{"formula": "rhombohedral SnFe3Ge", "sg": "R-3m, #166", "xc": "DFT (PBEsol)", "K0 [GPa]": 131}